Calculated properties

| compound | case | method | remark | result |
|---|---|---|---|---|
| GeH4 adsorbed on bare AlN(10-10) | coverage 1.08 per nm², intact | rev-vdW-DF2//r2SCAN+rVV10 | not checked against measurements; at best metastable, as a reacted form is lower in r2SCAN+rVV10 | binding energy to the surface (negative if bound) -0.51 eV |
| SiH(NMe2)3 adsorbed on bare α-quartz SiO2(0001), closed by siloxane bridges | coverage 0.70 per nm², intact | rev-vdW-DF2//r2SCAN+rVV10 | not checked against measurements | binding energy to the surface (negative if bound) -0.47 eV |
| TiCl$_{4}$ adsorbed on the clean adatom–rest-atom reconstructed Ge(111)-(2×2) surface | adsorbed as the whole molecule, 0.60 per square nanometre | RPBE-D3//r2SCAN+rVV10 | the same calculation in r2SCAN+rVV10 missed its lab check; at best metastable, as a reacted form is lower in r2SCAN+rVV10 | binding energy to the surface (negative if bound) -0.71 eV |
| XeF$_{2}$ adsorbed on hydroxylated bixbyite Y$_{2}$O$_{3}$(111) with 3.1 × 10¹⁴ bridging OH per cm² | adsorbed as the whole molecule, 0.52 per square nanometre | RPBE-D3//r2SCAN+rVV10 | not checked against measurements; at best metastable, as a reacted form is lower in r2SCAN+rVV10 | binding energy to the surface (negative if bound) -0.45 eV |
| aniline adsorbed on amorphous Si3N4 with 4.3 NH2 and 4.3 NH per nm² | adsorbed as the whole molecule, 0.86 per square nanometre | CCSD(T)-corrected RPA+rSE//r2SCAN+rVV10 | not checked against measurements; one small patch, and a learned potential made the glass; the surface is metastable, as it has a lower form | binding energy to the surface (negative if bound) -0.80 eV |
| SiH3Cl adsorbed on Si-terminated NiSi2(111) precovered with 3.3 (EtCp) per nm² | A = 1.54 nm² | RPBE//rev-vdW-DF2 | the same calculation in rev-vdW-DF2 missed its lab check on clean surfaces; the layer has a lower arrangement that the search missed; the search may have missed a lower arrangement of the layer | ΔE$_{ads}$ (negative for stable adsorption) 0.16 eV |
| NH$_{2}$(ads) on surface-fluorinated wurtzite-structure ZnO(10-10) with 11.9 F per 100 Å² | adsorbed as the whole molecule, 0.75 per square nanometre | RPBE-D3//r2SCAN+rVV10 | not checked against measurements; the gap nearly closes, so it's sensitive to the cell and method; the surface is metastable, as it has a lower form; a bond of the surface opens | binding energy to the surface (negative if bound) -1.01 eV |
| HCN surface species on a Mo$_{5}$Si$_{3}$(110) slab with silicon termination | - | r2SCAN+rVV10//rev-vdW-DF2 | the same calculation in rev-vdW-DF2 missed its lab check | ΔE$_{ads}$ (negative for stable adsorption) -1.77 eV; E$_{f}$ [CH$_{4}$(g)/NH$_{3}$(g)/H$_{2}$(g) reference] 1.81 eV |
| cyclo[CH2CH2CH2CHCH] adsorbed on Al/Sc-terminated Al3Sc(111) | - | RPBE//rev-vdW-DF2 | the same calculation in rev-vdW-DF2 missed its lab check | ΔE$_{ads}$ (negative for stable adsorption) 0.22 eV; ΔE$_{form}$ (ref. CH$_{4}$(g) and H$_{2}$(g)) 5.59 eV |
| CH$_{3}$C(CH$_{3}$)O(ads) on TiSi$_{2}$(021) (C49 structure, Si termination, a < c < b) | - | optB88-vdW//rev-vdW-DF2 | the same calculation in rev-vdW-DF2 missed its lab check; the surface itself rearranges | ΔE$_{ads}$ (negative for stable adsorption) -1.57 eV; E$_{f}$ [CH$_{4}$(g)/H$_{2}$O(g)/H$_{2}$(g) reference] 1.24 eV |
| chlorine adatom on oxygen-precovered molybdenum (110) (10.7 × 10¹⁴ O atoms/cm²) | A = 1.12 nm² | optB88-vdW//rev-vdW-DF2 | the same calculation in rev-vdW-DF2 missed its lab check on clean surfaces; the layer has a lower arrangement that the search missed | ΔE$_{ads}$ (negative for stable adsorption) -3.94 eV; shift in adsorption energy vs. the clean surface (positive if weaker) 0.43 eV |
| AlMeCl2 adsorbed on Ru(0001), with a quarter layer of O in hcp hollows (2×2) | adsorbed as the whole molecule, 0.99 per square nanometre | vdW-DF2 | not checked against measurements; counts from the monomer, though the vapour can be largely dimers | binding energy to the surface (negative if bound) -1.85 eV |
| tricarbonyl(2,3-dimethylbutadiene)ruthenium adsorbed on Si(100)-(2×1), with one H on each dimer atom | adsorbed as the whole molecule, 0.85 per square nanometre | r2SCAN+rVV10 | not checked against measurements | binding energy to the surface (negative if bound) -0.55 eV |
| CH3F adsorbed on Co(0001) | - | r2SCAN+rVV10//rev-vdW-DF2 | the same calculation in rev-vdW-DF2 missed its lab check | ΔE$_{ads}$ (negative for stable adsorption) -0.32 eV; E$_{f}$ [CH$_{4}$(g)/HF(g)/H$_{2}$(g) reference] 0.88 eV |
| HF(ads) on freestanding ML-MoSe$_{2}$ | adsorbed as the whole molecule, 0.66 per square nanometre | RPBE-D3//r2SCAN+rVV10 | not checked against measurements | binding energy to the surface (negative if bound) -0.15 eV |
| H$_{2}$S adsorbed on hydroxylated monoclinic HfO$_{2}$(-111), with 2.3 terminal OH, 2.3 bridging OH and 2.3 H$_{2}$O per nm² | adsorbed as the whole molecule, 0.76 per square nanometre | rev-vdW-DF2//r2SCAN+rVV10 | not checked against measurements; at best metastable, as a reacted form is lower in r2SCAN+rVV10 | binding energy to the surface (negative if bound) -0.59 eV |